DFT results

r2SCAN predicts that Al6GaP4As3 (R3m, rhombohedral) has an electron band mass of 0.33 mₑ.
r2SCAN gives Pb5Se4Te (R3m, rhombohedral) (in the Hg5Se4Te lattice) (remark: without LO-TO splitting) a top zone-centre optical mode of 187 1/cm.
r2SCAN predicts that ZnSc2Mg (Cmmm, orthorhombic) has an a-axis lattice constant of 4.758 Å, a cell length b of 4.763 Å, a c-axis lattice parameter of 7.396 Å, a crystal density of 3.558 g/cc, a mean nearest-neighbour distance of 2.948 Å and a mean Mg–neighbor distance (14 nearest neighbors) of 3.297 Å.
SevenNet-0 (machine-learned potential) predicts that Sn2NiInPd (P3m1, trigonal) (remark: without LO-TO splitting) has a top zone-centre optical mode of 139 1/cm.
r2SCAN predicts that Al2RbCsS4 (C2, monoclinic) (remark: without LO-TO splitting) has a top zone-centre optical mode of 528 1/cm.
r2SCAN+rVV10 gives chalcopyrite-type CuPN2 an enthalpy of formation of -0.33 eV per atom.
HSE06 predicts that L12 YAl3 (remark: without LO-TO splitting) has a top zone-centre optical mode of 299 1/cm.
PET-OMat-S (machine-learned potential) predicts that V3Mn2Pd (P4/mmm) has an atomic volume of 12.8 Å^3/atom.
HSEsol predicts that ZnMgSSe (R3m, rhombohedral) ((10-10) in-plane biaxial strain of +3%, no out-of-plane cell relaxation) has a calculated bandgap of 2.30 eV.
PBEsol predicts that La2Cu2Zn (Immm) has an atomic volume of 20.9 Å^3/atom.
SevenNet-0 (machine-learned potential) gives ZnPtSi (P4/nmm, tetragonal) (remark: doubtful: it relaxed to a cell whose proportions differ from the given one's by over 8%; without LO-TO splitting) a top zone-centre optical mode of 286 1/cm.
LDA gives NiCo3Rh2 (C2/m, monoclinic) (-1% [001] uniaxial strain) a density of states within about 0.2 eV of the Fermi energy of 1.490 states/eV per atom, a spin polarization P close to the Fermi level of -15.03 % and a largest on-site spin moment of 1.709 μB.